{"compound": "ordered Al0.5Ga1.5O3", "space_group": "Cm", "system": "+2% equibiaxial strain in (010), other strain components zero", "method": "PBE+D3(BJ)", "CBM effective mass [mₑ]": 0.26}
{"compound": "ZrHfO4", "space_group": "I-4m2", "system": "-1.5% biaxial strain in the (001) plane", "method": "PBEsol", "remark": "doubtful", "directionally averaged hole effective mass (harmonic mean) [mₑ]": 1.281}
{"compound": "MgCoO2", "space_group": "P3m1", "method": "LDA", "magnetization M [μB/atom]": 0.75}
{"compound": "Ca2OS", "space_group": "P-4m2", "method": "LDA (VWN)", "CBM effective mass [mₑ]": 0.51}